Q: What does BEEF-vdW give for indium monosulfide (R3m, rhombohedral) (biaxially strained by -3.6% in the (0001) plane, cell otherwise fixed)?
A: The computed bandgap energy is 1.42 eV.
Measurements on unstrained InS (orthorhombic, Pnnm) find a band gap of 1.9 eV.